{"compound": "amorphous InGaZnO4 cooled from the melt at 3 K/ps", "system": "In atom (neighbours O at 2.06, 2.06, 2.15, 2.20 and 2.26 Å; nearest metal Ga at 3.17 Å; 2.33 Å from the defect) at an O vacancy (charge +2; the missing O was bonded to 3 In; nearest metals In at 1.9 Å, In at 2.3 Å, In at 2.3 Å, Ga at 3.0 Å and Ga at 3.5 Å)", "method": "LAK on r²SCAN geometries", "remark": "such values missed their lab check, which had only other elements; a learned potential made the glass", "C_Q(¹¹⁵In) [MHz]": 210, "EFG asymmetry parameter η": 0.79}